crystal  system  functional  electron affinity [eV]
Zr$_{2}$SSe$_{3}$  freestanding sheet  LDA  5.85